Compound  Space group  Functional  Result
La5Rh2Ga5  C2/m  r2SCAN  imaginary part of the interband dielectric function at 0.5 eV 75; imaginary part of the interband dielectric function at 0.75 eV 50; imaginary part of the interband dielectric function at 1 eV 42; imaginary part of the interband dielectric function at 1.25 eV 33; imaginary part of the interband dielectric function at 1.5 eV 24; imaginary part of the interband dielectric function at 2 eV 17
La3YTe6  P21/c  r2SCAN+rVV10  electron effective mass at 3° from the a axis 0.83 m_e; electron mass 3° off the ab-plane normal 1.2 m_e; conduction-band effective mass along b 1.9 m_e